Computed values

At the r2SCAN level, Sr3CoRhO6 (space group C2/c) shows a net magnetic moment μ of 0.4 μB per atom.
At the LDA level, Nb2MnSi6 (space group C222) shows a net magnetic moment μ of 0.1 μB per atom.
According to r2SCAN, Rb3B2V3O12 (space group P31m) has a net magnetic moment μ of 0.0 μB per atom.
According to PBE, Na2ReCl6 (space group Fm-3m) has a net magnetic moment μ of 0.3 μB per atom.
At the r2SCAN level, VO2 (space group I4/mmm) ((100) biaxial strain, ε = +1%) shows a net magnetic moment μ of 0.3 μB per atom.
According to PBE, Ti3VO8 (space group P-4m2) (at 5 GPa) has a net magnetic moment μ of 0.1 μB per atom.
At the PBE level, HfTi2VO8 (space group Pmmm) (under uniaxial strain of -3% in the [001] direction) shows a net magnetic moment μ of 0.1 μB per atom.
According to PBE+U, EuIr2As2 (space group P3221) has a net magnetic moment μ of 1.4 μB per atom.
According to PBE, Hf10CoBi4Sb (space group I422) has a net magnetic moment μ of 0.1 μB per atom.
According to r2SCAN, Sb2TiAlO6 (space group Pmm2) (in the unit cell of Sb2TiFeO6) has a net magnetic moment μ of 0.1 μB per atom.
At the vdW-DF-C09 level, Mn2Pt3Ni3 (space group P4mm) shows a net magnetic moment μ of 1.1 μB per atom.
At the r2SCAN level, Sr5Fe2Cr3O14 (space group P-3m1) shows a net magnetic moment μ of 0.2 μB per atom.
At the rSCAN level, Ge2V2Te5 (space group P-3m1) shows a net magnetic moment μ of 0.5 μB per atom.
At the r2SCAN level, Sr4Sc2Co2O9 (space group Fmmm) shows a net magnetic moment μ of 0.0 μB per atom.
According to r2SCAN, Co2Ni (space group Cm) (under uniaxial strain of +1% in the [001] direction) has a net magnetic moment μ of 1.4 μB per atom.
At the PBE level, Eu3FeO (space group Pm-3m) ((110) biaxial strain, ε = -1%) shows a net magnetic moment μ of 4.7 μB per atom.
At the PBEsol level, cubic LaCoO3 (space group Pm-3m) (remark: doubtful) shows a net magnetic moment μ of 0.3 μB per atom. As measured, LaCoO3 (phase not stated) has a saturation moment per atom of 0.12 μB (10 K, tensile-strained epitaxial film on LSAT(110), magnetization curve).
According to PBE, FePd2PtNi4 (space group P4mm) (uniaxial strain ∥ [001]: +2.25%, transverse dimensions constant) has a net magnetic moment μ of 0.8 μB per atom.
At the PBEsol level, CoAg2Al (space group R-3m) shows a net magnetic moment μ of 0.4 μB per atom.
According to PBEsol, LaFeO2S (space group P4/mmm) has a net magnetic moment μ of 0.7 μB per atom.
According to PBE, Pt2CoVSi4 (space group Pm) has a net magnetic moment μ of 0.2 μB per atom.
At the PBE level, RuRh2Co3 (space group P3m1) shows a net magnetic moment μ of 0.9 μB per atom.
At the PBEsol level, Sr2RuSnO6 (space group Fm-3m) shows a net magnetic moment μ of 0.2 μB per atom.
At the HSE06 level, a 2D sheet of CoCrS2Br2 shows a net magnetic moment μ of 0.5 μB per atom.